When orthorhombic Cs2Au2HfSe4 in C222 is calculated with SCAN, the electron effective mass is 0.25 electron masses. We ran r²SCAN on rhombohedral LaHgSbS in R-3m (-2.4% biaxial strain in the (0001) plane) and found that its energy relative to the unstrained cell is 13.26 meV/atom and its mean in-plane stress, positive in tension is -3.038 GPa. We ran HSE06 on rhombohedral GdCuSTe in R-3m and found that its calculated band gap is 1.72 eV. We ran AM05 on trigonal NiRuF6 in P312 (-1% uniaxial strain along [1-100]) and found that its density of states within about 0.2 eV of the Fermi level is 0.589 states/eV per atom, its spin polarisation near the Fermi level is -99.60 % and its largest spin moment on one atom is 1.639 μB.